{"compound": "(11-21) LaIr3Ge2 surface", "space_group": "P6/mmm", "method": "r²SCAN", "workfunction [eV]": 4.29}
{"compound": "V7W2Mo2", "space_group": "C2/m", "system": "(010) surface", "method": "r²SCAN", "workfunction [eV]": 4.71}
{"compound": "(100) CuAsTe surface", "space_group": "Pbcn", "method": "r²SCAN", "workfunction [eV]": 4.37}
{"compound": "TiVGeC", "space_group": "P-3m1", "system": "(10-10) surface", "method": "r²SCAN", "workfunction [eV]": 4.03}
{"compound": "(211) NiSn2 surface", "space_group": "Fm-3m", "system": "spin-restricted", "method": "r²SCAN", "workfunction [eV]": 4.46}
{"compound": "(22-1) Ti6In2O surface", "space_group": "C2/m", "method": "r²SCAN", "workfunction [eV]": 3.98}
{"compound": "(103) CuHgTe2 surface", "space_group": "I-42d", "method": "r²SCAN+rVV10", "workfunction [eV]": 5.17}
{"compound": "Sr2In7", "space_group": "P-3m1", "system": "(10-10) surface", "method": "r²SCAN", "workfunction [eV]": 3.36}
{"compound": "Pt7InSi2", "space_group": "I4/mmm", "system": "(112) surface", "method": "r²SCAN", "workfunction [eV]": 4.93}
{"compound": "(110) MnNiAl2 surface", "space_group": "P4/mmm", "method": "r²SCAN", "workfunction [eV]": 4.59}
{"compound": "(40-1) Sn5Se6 surface", "space_group": "C2/m", "method": "r²SCAN+rVV10", "workfunction [eV]": 4.71}
{"compound": "(100) La12Ni6Pb surface", "space_group": "Im-3", "system": "spin-restricted", "method": "r²SCAN", "workfunction [eV]": 2.82}
{"compound": "(103) LaPd2Ga2 surface", "space_group": "P4/nmm", "method": "r²SCAN", "workfunction [eV]": 3.83}
{"compound": "(10-16) Fe7Co2 surface", "space_group": "P-3m1", "method": "r²SCAN", "workfunction [eV]": 4.15}
{"compound": "trinickel boride (Ni3B)", "space_group": "Pnma", "system": "(010) face, spin-restricted", "method": "r²SCAN", "workfunction [eV]": 4.28}
{"compound": "(310) Cu2InSe2S surface", "space_group": "Cmc21", "method": "r²SCAN", "workfunction [eV]": 5.47}
{"compound": "(301) MnCo8 surface", "space_group": "I4/mmm", "method": "r²SCAN", "workfunction [eV]": 4.87}
{"compound": "(10-11) Ag6MgF12 surface", "space_group": "R-3", "method": "r²SCAN", "workfunction [eV]": 6.46}
{"compound": "(110) Mn3Pd7 surface", "space_group": "C2/m", "method": "r²SCAN", "workfunction [eV]": 4.62}
{"compound": "(114) TaW3 surface", "space_group": "Immm", "method": "r²SCAN", "workfunction [eV]": 4.38}
{"compound": "(001) Sb3Se4 surface", "space_group": "C2/m", "method": "r²SCAN+rVV10", "workfunction [eV]": 4.65}
{"compound": "B2 TiZn", "space_group": "Pm-3m", "system": "(111) surface", "method": "r²SCAN", "workfunction [eV]": 3.69}
{"compound": "(131) VMnB3 surface", "space_group": "Cmcm", "method": "r²SCAN", "workfunction [eV]": 4.71}
{"compound": "(2-10) Fe2Co13 surface", "space_group": "P-1", "method": "r²SCAN", "workfunction [eV]": 5.06}
{"compound": "(110) orthorhombic Cu4SnS4 surface", "method": "r²SCAN", "workfunction [eV]": 5.15}
{"compound": "(0001) Ca5Al2 surface", "space_group": "R-3m", "method": "r²SCAN", "workfunction [eV]": 2.61}
{"compound": "TiMnSb", "space_group": "P4/nmm", "system": "(001) surface", "method": "r²SCAN", "workfunction [eV]": 3.58}
{"compound": "FeSbTe", "space_group": "P21/c", "system": "(001) surface", "method": "r²SCAN", "workfunction [eV]": 4.67}
{"compound": "Fe5Ir7", "space_group": "Cmmm", "system": "(010) surface", "method": "r²SCAN", "workfunction [eV]": 4.66}
{"compound": "(110) half-Heusler MgPtSb surface", "method": "r²SCAN", "workfunction [eV]": 4.41}
{"compound": "(100) HfTa3Ga2 surface", "space_group": "Fmm2", "method": "r²SCAN", "workfunction [eV]": 4.64}
{"compound": "(100) L21 Cu2MnSn surface", "method": "r²SCAN", "workfunction [eV]": 4.31}